Q: What does r²SCAN give for AgMg2AlS4 in I-42m?
A: The mean on site force constant (Ag) is 44 N/m, the mean on site force constant (Mg) is 110 N/m, the mean on site force constant (Al) is 210 N/m and the mean on site force constant (S) is 143 N/m.

Q: What does r²SCAN give for Mg2B24C in P-4n2 (remark: without LO-TO splitting)?
A: The highest zone-center phonon frequency is 1121 cm⁻¹.

Task: estimate the r²SCAN result for Cu6TaNbS8 in P-4m2 (T = 600 K).
Answer: lattice thermal conductivity within one 100 nm grain (a) 1.3 W/(m K), lattice thermal conductivity within one 100 nm grain (b) 1.3 W/(m K) and lattice thermal conductivity within one 100 nm grain (c) 1.4 W/(m K)

Q: What does HSE06 with spin–orbit coupling give for holes in Cs2AgNbS4 in Fddd?
A: The Seebeck coefficient at 300 K (doping 1e+18 per cm³) is 688 μV/K, the Seebeck coefficient at 300 K (doping 1e+19 per cm³) is 490 μV/K, the Seebeck coefficient at 300 K (doping 1e+20 per cm³) is 293 μV/K and the Seebeck coefficient at 300 K (doping 1e+21 per cm³) is 103 μV/K.